Formula	Space group	System	Theory	Remark	Result
tetragonal MnCr<sub>2</sub>O<sub>4</sub> (manganese chromite)	I4<sub>1</sub>md, no. 109	S<sub>O</sub> (site 1 of 2), site fraction 1/16	vdW-DF-cx	-	net spin moment of the cell 0.000 μB; largest spin moment on one atom 4.278 μB
half-Heusler PtTiGe	-	Ti<sub>i</sub> (q = 0), 48-atom supercell	r2SCAN	doubtful: the moment doesn't fit the electron count, so bands are partly filled on this k-mesh	net spin moment of the cell 2.286 μB; largest spin moment on one atom 1.077 μB
tetragonal Mg<sub>2</sub>RbAsSe	I-4m2, no. 119	Rb<sub>i</sub> (q = 0), biaxially strained by -1% in the (001) plane (ordered-cell indices), supercell of 25 atoms	HSE06	doubtful	net spin moment of the cell 0.000 μB; largest spin moment on one atom 0.000 μB
trigonal ordered GaSe<sub>0.75</sub>S<sub>0.25</sub>	P3m1, no. 156	Ge<sub>Ga</sub> (site 3 of 4), doped at 1 in 16, biaxially strained by -2.4% in the (0001) plane	PBE+D3(BJ)	doubtful: the moment doesn't fit the electron count, so bands are partly filled on this k-mesh	net spin moment of the cell 0.555 μB; largest spin moment on one atom 0.065 μB
trigonal ordered Zr<sub>0.5</sub>Ti<sub>0.5</sub>S<sub>2</sub>	P-3m1, no. 164	Nb<sub>Zr</sub>, site fraction 1/4	HSE06	doubtful	net spin moment of the cell 0.500 μB; largest spin moment on one atom 0.169 μB
BiBr3	C2/m	Si substituting for Bi, 1 in 8	PBEsol+D3	-	net spin moment of the cell 1 μB; largest spin moment on one atom 0.314 μB
Sc2InGaO6	R3	neutral Sc vacancy (site 1 of 2), 40-atom cell	PBEsol	-	net spin moment of the cell 3 μB; largest spin moment on one atom 0.451 μB
monoclinic NaV<sub>3</sub>O<sub>8</sub> (sodium trivanadate)	P2<sub>1</sub>/m, no. 11	v<sub>O</sub> (q = 0) (site 1 of 8), 48-atom supercell	PBEsol	-	net spin moment of the cell 1.995 μB; largest spin moment on one atom 0.251 μB
M'-yttrium tantalate	-	N<sub>O</sub> (3-fold site), site fraction 1/16	PBEsol	-	net spin moment of the cell 0.999 μB
Sr6GaN5	P63/mcm	neutral Cu interstitial, 24-atom cell	PBEsol	doubtful	net spin moment of the cell 0.171 μB; largest spin moment on one atom 0.035 μB
rhombohedral ordered KCl<sub>0.5</sub>Br<sub>0.5</sub>	R-3m, no. 166	V<sub>Br</sub> (q = 0), 28-atom supercell	RPBE	-	net spin moment of the cell 0.962 μB; largest spin moment on one atom 0.129 μB
BaSrF4	Pmn21	neutral F vacancy (next to 3 Ba and 1 Sr), 24-atom cell	PBE+D3(BJ)	doubtful	net spin moment of the cell 0.000 μB; largest spin moment on one atom 0.000 μB
orthorhombic ordered Hf<sub>0.25</sub>Ti<sub>0.75</sub>O<sub>2</sub>	Immm, no. 71	Nb<sub>Ti</sub> (site 2 of 2), 16.7% Nb doping	LDA	doubtful	net spin moment of the cell 0.283 μB; largest spin moment on one atom 0.069 μB
Zn₃SSeTe	#156	Sb_Se center (site 1 of 2), 1 out of 6	r2SCAN	doubtful	net spin moment of the cell 0.109 μB; largest spin moment on one atom 0.020 μB
K₄ZnAsP	#160	Al_Zn center, 1 out of 4	PBEsol	doubtful: the moment doesn't fit the electron count, so bands are partly filled on this k-mesh	net spin moment of the cell 0.750 μB; largest spin moment on one atom 0.030 μB
rhombohedral ordered Al<sub>1.5</sub>Ga<sub>0.5</sub>O<sub>3</sub>	R3, no. 146	Sn<sub>Al</sub> (site 2 of 3), 16.7% Sn doping	r2SCAN	-	net spin moment of the cell 0.919 μB; largest spin moment on one atom 0.334 μB
tetragonal BeTeO<sub>4</sub>	I-4, no. 82	B<sub>Be</sub>, site fraction 1/5	PBEsol	doubtful	net spin moment of the cell 0.235 μB; largest spin moment on one atom 0.009 μB
orthorhombic ordered Cd<sub>0.75</sub>Zn<sub>0.25</sub>Te<sub>0.5</sub>Se<sub>0.5</sub>	Cmm2, no. 35	V<sub>Cd</sub> (q = 0) (site 1 of 2), 32-atom supercell	PBE	doubtful: the moment doesn't fit the electron count, so bands are partly filled on this k-mesh	net spin moment of the cell 0.734 μB; largest spin moment on one atom 0.099 μB
rhombohedral ordered Mg<sub>0.5</sub>Zn<sub>0.5</sub>SiO<sub>3</sub>	R3, no. 146	Ga<sub>Si</sub> (site 2 of 2), 12.5% Ga doping	PBE	-	net spin moment of the cell 0.999 μB; largest spin moment on one atom 0.075 μB
tetragonal ordered Sc<sub>0.5</sub>Al<sub>0.5</sub>YN<sub>2</sub>	P-42m, no. 111	V<sub>Y</sub> (q = 0), 32-atom supercell	LDA	doubtful: the moment doesn't fit the electron count, so bands are partly filled on this k-mesh	net spin moment of the cell 2.648 μB; largest spin moment on one atom 0.322 μB
monoclinic ordered Sn<sub>1.5</sub>Ge<sub>0.5</sub>SiN<sub>4</sub>	Pm, no. 6	V<sub>Si</sub> (q = 0) (site 2 of 2), 28-atom supercell	PBE	doubtful	net spin moment of the cell 4 μB; largest spin moment on one atom 0.621 μB
HfS2	P63mc	neutral S vacancy (site 1 of 2), 24-atom cell	HSE06	-	net spin moment of the cell 0.000 μB; largest spin moment on one atom 0.035 μB
Si3GeSn2	Imm2	Co substituting for Si (next to 4 Sn), 1 in 15	PBEsol	doubtful: the moment doesn't fit the electron count, so bands are partly filled on this k-mesh	net spin moment of the cell 0.749 μB; largest spin moment on one atom 0.577 μB
trigonal GaAl<sub>2</sub>N<sub>3</sub> (gallium aluminum nitride)	P-3m1, no. 164	V<sub>N</sub> (q = 0) (next to 3 Al and 3 Ga), 24-atom supercell	HSE06	doubtful	net spin moment of the cell 0.500 μB; largest spin moment on one atom 0.054 μB
Cu2WP2Cl2	-	Nb substituting for W in a sheet, 1 in 4	PBEsol	-	net spin moment of the cell 1 μB; largest spin moment on one atom 0.145 μB
rhombohedral NaNbO<sub>3</sub> (sodium niobate)	R3c, no. 161	Zn<sub>Na</sub>, 25% Zn doping	PBEsol	doubtful	net spin moment of the cell 0.101 μB; largest spin moment on one atom 0.027 μB
trigonal ordered In<sub>0.75</sub>Ga<sub>0.25</sub>Se	P3m1, no. 156	Bi<sub>Se</sub> (site 3 of 4), site fraction 1/16	PBE+D3(BJ)	doubtful: the moment doesn't fit the electron count, so bands are partly filled on this k-mesh	net spin moment of the cell 0.556 μB; largest spin moment on one atom 0.170 μB
KHgAs	P63/mmc	neutral As vacancy, 24-atom cell	HSE06	doubtful	net spin moment of the cell 0.500 μB; largest spin moment on one atom 0.042 μB
cubic Na<sub>2</sub>Cd<sub>3</sub>S<sub>4</sub> (sodium cadmium sulfide)	P-43m, no. 215	Pt<sub>Na</sub> (site 2 of 2), site fraction 1/8	PBEsol	-	net spin moment of the cell 1.058 μB; largest spin moment on one atom 0.526 μB
trigonal Zn<sub>3</sub>Cd<sub>3</sub>S<sub>5</sub>Se	P3m1, no. 156	V<sub>Zn</sub> (q = 0) (next to 3 S and 1 Se), 36-atom supercell	PBE+D3	doubtful: the moment doesn't fit the electron count, so bands are partly filled on this k-mesh	net spin moment of the cell 0.888 μB; largest spin moment on one atom 0.171 μB
In3AlP2Sb2	R3m	neutral In vacancy (next to 1 P and 3 Sb), 32-atom cell	PBE	doubtful	net spin moment of the cell 0.000 μB; largest spin moment on one atom 0.000 μB
orthorhombic ordered Sc<sub>0.75</sub>Al<sub>0.25</sub>N	Cmmm, no. 65	V<sub>Al</sub> (q = 0), 32-atom supercell	LDA	doubtful	net spin moment of the cell 0.253 μB; largest spin moment on one atom 0.028 μB